Crystal, System, Functional, Remark, Most stable charge state from VBM to CBM of ML WS2 [e]
H interstitial near the amorphous HfO2/monolayer WS2 interface, "in amorphous HfO2, 4.3 Å away from interface 1, relaxed coordination 1 × Hf + 1 × O in charge state +1 and 2 × Hf in charge state -1", r2SCAN+rVV10, one site in one model; shallow levels aren't counted, 1